Calculated properties

[ωB97M-V//PBE0-D3(BJ)] gas-phase reaction MnCp(CO)2(PH3) → MnCp(CO)2 + PH3 (remark: this method missed its lab check; unsure, as CCSD(T) disagrees; a ground state's spin is unsure): bond dissociation enthalpy, ΔH_298 = 135.3 kJ/mol, Gibbs energy change on reaction at 298 K and 1 bar = 83 kJ/mol, Gibbs energy change on reaction at 500 K and 1 bar = 47 kJ/mol, Gibbs energy change on reaction at 700 K and 1 bar = 12 kJ/mol